With r2SCAN+rVV10, we obtain for ZnCu2Cl4 in I-42m, No. 121 a wavenumber of the lowest optical phonon at the Γ point of 54 cm-1, a highest zone-centre vibrational frequency including the LO shift of 300 cm-1 and an average polar-mode frequency ⟨ω⟩ of 101 cm-1.

Calculations on YKI3 in P6322, No. 182 with r2SCAN+rVV10 yield a ρ of 3.86 g/cc, a formation energy with respect to competing phases of 83 meV/atom, a cohesion energy of 3.41 eV/atom and a DOS at the Fermi level of 0.35 per eV per atom.

Calculations on CsCl-type PdLu in Pm-3m, No. 221 (wavelength: 633, thickness: 10) with PBEsol, for the best-conducting or the mean polarisation yield an energy of the first plasmon for the polarisation of highest conductivity or averaged over polarisations of 10.88 eV.

With r2SCAN, we obtain for Ga2In2Sr in I4/mmm, No. 139 an E_form of -0.44 eV/atom.

Calculations on AlCa2AsO6 in P21/c, No. 14 with r2SCAN yield a net spin moment of 0.00 Bohr magnetons per atom.

Calculations on sodium hexafluoroarsenate (NaAsF6) in Cm, No. 8 with r2SCAN yield an average volume per atom of 15.7 Å³ per atom.

With r2SCAN+rVV10, we obtain for Hf3N2Cl2 in R3m an average volume per atom of 15.3 Å³ per atom.

With r2SCAN, from the Fermi surface, we obtain for Fe3Si in Fm-3m a mean plasma frequency of 6.29 eV.

With r2SCAN, we obtain for BaTaO2N in P4mm (remark: without LO-TO splitting) a highest phonon wavenumber at q = 0 (without LO–TO splitting) of 739 cm-1.

Calculations on LuCuS2 in P21/c with DD-r2SCANH with spin-orbit coupling yield a DD-r²SCANH Eg(min. direct) − Eg(fundamental) of 0.00 eV.

With HSE06, we obtain for Lu2KF7 in Cmmm, No. 65 a theoretical minimum direct band gap of 8.62 eV.

Calculations on zirconium pentatelluride (ZrTe5) in Cmcm, No. 63 with r2SCAN+D4 yield a net spin moment of 0.00 Bohr magnetons per atom.

With r2SCAN+rVV10, we obtain for cubic zinc indium sulfide a ρ of 4.72 g/cc, a formation energy with respect to competing phases of -9 meV/atom and a cohesion energy of 3.59 eV/atom. Experiment gives it a density of 4.74 g/cm³ (spinel, prepared at 40 kbar and 670 K, quenched).

Calculations on Sc3In3SnSe7 in R3 with r2SCAN yield an optical dielectric constant of 13.13.

With r2SCAN, we obtain for SnKBO3 in P-3m1, No. 164 a net spin moment of 0.00 Bohr magnetons per atom.

Calculations on ordered W0.5Mo0.5O3 in P21/m, No. 11 with r2SCAN+D4 yield a net spin moment of 0.00 Bohr magnetons per atom.

Calculations on TlPd2Y in Fm-3m, No. 225 with r2SCAN yield a compression modulus of 109 GPa.

With a fit to the RPA's screening (on r2SCAN's bands), we obtain for chalcopyrite zinc germanium arsenide a range-separation parameter μ of 1.20 Å⁻¹.

Calculations on Ga3CdSb4 in P-43m, No. 215 with r2SCAN yield an average volume per atom of 30.1 Å³ per atom.

With r2SCAN, we obtain for Al4AuRh in I41/amd, No. 141 a net spin moment of 0.00 Bohr magnetons per atom.

With PBEsol, we obtain for LaYCd2In2 in P3m1 an intrinsic (phonon-limited) resistivity along the easy transport direction at 300 K of 21.17 uOhm cm, a ratio of the largest to the smallest principal resistivity of 3.33, a ρph(77 K) from Ziman's resistivity formula of 5.46 uOhm cm, a temperature coefficient of the phonon-limited resistivity at 300 K of 0.35 % per K, an electron momentum relaxation time at 300 K (Drude model) of 43.7 fs and a PBEsol plasma energy of 2.01 eV.

Calculations on silver metagermanate (Ag2GeO3) in P212121, No. 19 with r2SCAN, Reuss's bound at 300 K yield a Reuss bulk modulus KR at 300 K (r2SCAN) of 82.3 GPa.

With r2SCAN, we obtain for RbTlWO4 in C2/c (remark: without LO-TO splitting) a highest phonon wavenumber at q = 0 (without LO–TO splitting) of 934 cm-1.

With r2SCAN+rVV10, we obtain for RbCd4Bi2As in R-3m a ρ of 6.90 g/cc, a formation energy with respect to competing phases of 59 meV/atom, a cohesion energy of 1.96 eV/atom and a DOS at the Fermi level of 0.22 per eV per atom.

Calculations on Ca3SbH9B2 in P21, No. 4 with r2SCAN yield an E_form of -0.55 eV/atom.

With r2SCAN, we obtain for Rb2Ge2Se5 in C2/c, No. 15 a net spin moment of 0.00 Bohr magnetons per atom.

With r2SCAN, we obtain for Al2Ru3Ge3 in P-1, No. 2 an E_form of -0.46 eV/atom.

With r2SCAN, we obtain for AcLaO2Te in Cmcm, No. 63 a ρ of 7.38 g/cc, a formation energy with respect to competing phases of 1 meV/atom and a cohesion energy of 6.37 eV/atom.

Calculations on La2H5 in P4/mmm with r2SCAN+rVV10 yield a spin polarization of the current (negative for minority spin) of 0.0 %, an rms Fermi velocity of 4.06 10⁵ m/s, a lowest plasma frequency ωp along any direction of 1.54 eV, a ρ0λ of 33.0 10⁻¹⁶ Ω m², a best-axis resistivity scaling figure of merit ρ0 × λ of 25.6 10⁻¹⁶ Ω m² and a product of bulk resistivity and mean free path along the least favourable axis of 79.9 10⁻¹⁶ Ω m².

With r2SCAN, we obtain for rock-salt tantalum monoxide a net spin moment of 0.00 Bohr magnetons per atom.

With PBEsol, we obtain for Al2Cu4Pd in R-3m, No. 166 (wavelength: 800, thickness: 10) a minimum ħω_p over polarizations of 7.72 eV, a middle principal plasma frequency normalised by the highest of 1, a reflectance R at λ = 800 nm of 94 %, a quasi-static Q_LSPR (−ε1/ε2) at 800 nm of 6.66, a CIE L* of 78 and a CIELAB red–green component of 22.

Calculations on Al4AuNi in I41/amd, No. 141 with r2SCAN, from the optical spectrum yield a Drude plasma frequency of 7.17 eV.